First-principles data

r²SCAN+rVV10 on r²SCAN geometries predicts that cleavage on the (10-11) plane of TaN (P-6m2) (WC-type structure, cut between atomic planes 1.59 Å apart, with Ta outermost on one side and N on the other) (remark: not checked against measurements; r2SCAN probably overstates the clean faces' magnetism) has a relaxed work of separation (both faces together, in the 1×1 cell) of 7.24 J/m², a rigid work of separation (both faces together, unrelaxed) of 7.65 J/m² and a peak traction (in rigid separation, estimated at r2SCAN's peak opening) of 63.9 GPa. r²SCAN+rVV10 on rescaled PBEsol geometries predicts that decohesion at a (100) layer of silicon atoms substituting for iron in iron (Im$\bar{3}$m, no. 229) (Γ_Si = 3.22 nm⁻² (1 per 4 primitive 2D cells), cell charge q = 0, cleaved between atomic planes spaced by 1.39 Å) (remark: not checked against measurements) has a relaxed work of separation (both faces together) of 5.30 J/m².